Crystal & Method & O2 dissociation barrier [eV] & O2 dissociative adsorption energy [eV] & Work function before O2 arrives [eV] \\
\hline
O2 on 3/8 ML O/Rh(111) at a lattice strain of -2% (O* next to the pair) & the mean of r2SCAN and BEEF-vdW & 0.46 & -1.57 & 6.24 \\
O2 on Ti(0001) at an oxygen coverage of 3/4 ML & r2SCAN (VASP, free layers: 2, k points: 12, layers: 4) & 0.00 & -10.2 & 4.68 \\